Calculated properties

Task: estimate the mBJ result for PbFCl-type BaFI (uniaxial [100] strain of +1.6%) (remark: doubtful).
Answer: hole conductivity effective mass (directional harmonic mean) 1.181 m0

Q: What does PBEsol give for tetragonal CaPbSn2O6 (P4mm) (remark: doubtful)?
A: The hole conductivity effective mass (directional harmonic mean) is 1.496 m0.

Task: estimate the optB86b-vdW result for tetragonal TaSbO5 (I4mm) (under an applied pressure of 10 GPa) (remark: doubtful).
Answer: hole conductivity effective mass (directional harmonic mean) 1.476 m0

Q: What does PBEsol give for LaTaN2O (Fmmm) (+2% uniaxial strain along [010]) (remark: doubtful)?
A: The hole conductivity effective mass (directional harmonic mean) is 0.298 m0.

Q: What does PBEsol give for hexagonal ordered NaBeAs0.5Sb0.5 (P-6m2)?
A: The hole conductivity effective mass (directional harmonic mean) is 0.307 m0, the arithmetic mean of the Voigt and Reuss shear moduli is 28.87 GPa, the E_Hill is 70.04 GPa, the C11 is 136.3 GPa and the C12 is 36.48 GPa.

Task: estimate the PBE result for orthorhombic ordered AgGa0.5Al0.5S2 (Aem2) (remark: doubtful).
Answer: hole conductivity effective mass (directional harmonic mean) 0.963 m0

Q: What does LDA give for MgCdZnO3 (Cm)?
A: The hole conductivity effective mass (directional harmonic mean) is 0.469 m0.

Task: estimate the PBE result for rhombohedral ordered KTa0.5Nb0.5O3 (R3m) (under biaxial strain of +2.25% in the (0001) plane) (remark: doubtful).
Answer: hole conductivity effective mass (directional harmonic mean) 1.684 m0

Task: estimate the r2SCAN+rVV10 result for monoclinic SnGeO3 (C2/m).
Answer: hole conductivity effective mass (directional harmonic mean) 0.404 m0

Q: What does r2SCAN+rVV10 give for MnMg2S3 (I-4m2) (remark: doubtful)?
A: The hole conductivity effective mass (directional harmonic mean) is 2.151 m0.

Task: estimate the LDA result for rhombohedral lanthanum zinc titanate (La2ZnTiO6) (R-3) (under biaxial strain of -1% in the (0001) plane) (remark: doubtful).
Answer: hole conductivity effective mass (directional harmonic mean) 0.859 m0

Q: What does PBE give for GeSi4C5 (R3m)?
A: The hole conductivity effective mass (directional harmonic mean) is 0.580 m0.

Q: What does PBE+D3(BJ) give for monoclinic Al6Te2Se3S (Cm)?
A: The hole conductivity effective mass (directional harmonic mean) is 0.430 m0.

Task: estimate the TPSS result for Al8As7Sb (Pm).
Answer: hole conductivity effective mass (directional harmonic mean) 0.317 m0

Task: estimate the PBE result for monoclinic MgZn5O6 (Cm) (uniaxial [001] strain of +2.4%).
Answer: hole conductivity effective mass (directional harmonic mean) 0.565 m0, E_strained − E_unstrained 2.293 meV atom⁻¹ and uniaxial tensile stress (negative in compression) 2.628 GPa

Q: What does PBEsol give for wurtzite ZnSe (P63mc)?
A: The hole conductivity effective mass (directional harmonic mean) is 0.242 m0.
Experiment gives ZnSe (zincblende, F-43m) a hole mass of 0.6 m_e.

Q: What does LDA give for Ti2Si3C5 (P3m1) (-1% uniaxial strain along [0001]) (remark: doubtful)?
A: The hole conductivity effective mass (directional harmonic mean) is 0.850 m0.

Task: estimate the rev-vdW-DF2 result for trigonal GeBi3SbSe7 (P3m1) (remark: doubtful: the gap is so narrow that the bands may be inverted).
Answer: hole conductivity effective mass (directional harmonic mean) 0.159 m0

Q: What does PBEsol give for monoclinic ordered Cd0.75Zn0.25Te (Cm) (under biaxial strain of +3% in the (001) plane)?
A: The hole conductivity effective mass (directional harmonic mean) is 0.191 m0, the E_strained − E_unstrained is 9.742 meV atom⁻¹ and the direction-averaged in-plane stress σip (positive for tension) is 1.629 GPa.

Q: What does PBEsol give for rhombohedral MgGeSSe (R3m)?
A: The hole conductivity effective mass (directional harmonic mean) is 0.650 m0, the arithmetic mean of the Voigt and Reuss shear moduli is 39.13 GPa, the E_Hill is 97.94 GPa, the C11 is 119.2 GPa and the C12 is 39.15 GPa.

Q: What does LDA give for monoclinic AlB5N6 (Cm)?
A: The hole conductivity effective mass (directional harmonic mean) is 0.965 m0.

Task: estimate the PBE result for monoclinic MgMnOS (Cm) (remark: doubtful).
Answer: hole conductivity effective mass (directional harmonic mean) 1.051 m0

Task: estimate the LDA result for tetragonal Hf5SiN8 (I-4).
Answer: hole conductivity effective mass (directional harmonic mean) 1.446 m0

Task: estimate the r²SCAN result for trigonal Ge2Sc2Te5 (P-3m1).
Answer: hole conductivity effective mass (directional harmonic mean) 0.400 m0

Task: estimate the LDA result for Sn3SSe5 (P3m1).
Answer: hole conductivity effective mass (directional harmonic mean) 0.548 m0

Q: What does revPBE+D3(BJ) give for natrite (soda ash) (under biaxial strain of +2.4% in the (100) plane) (remark: doubtful)?
A: The hole conductivity effective mass (directional harmonic mean) is 3.073 m0.

Task: estimate the LDA result for tetragonal YInN2 (P-4m2).
Answer: hole conductivity effective mass (directional harmonic mean) 0.986 m0

Q: What does mBJ give for monoclinic ordered Y3Sc0.5In0.5N4 (C2/m)?
A: The hole conductivity effective mass (directional harmonic mean) is 0.712 m0.

Q: What does PBEsol give for rhombohedral ordered In0.2Ga0.4Al0.4P (R3m) (under biaxial strain of +1.5% in the (11-20) plane)?
A: The hole conductivity effective mass (directional harmonic mean) is 0.293 m0, the E_strained − E_unstrained is 4.839 meV atom⁻¹ and the direction-averaged in-plane stress σip (positive for tension) is 2.460 GPa.

Task: estimate the LDA result for tetragonal ordered Ge0.5Sn0.5O (P4mm).
Answer: hole conductivity effective mass (directional harmonic mean) 1.072 m0

Q: What does LDA give for orthorhombic Na2PtO2 (Immm) (under biaxial strain of +1.2% in the (001) plane) (remark: doubtful)?
A: The hole conductivity effective mass (directional harmonic mean) is 2.377 m0.

Task: estimate the PBE result for an ultrathin sheet of BiInSb4Te9 (isotropic in-plane strain of +0.8%).
Answer: hole conductivity effective mass (directional harmonic mean) 0.412 m0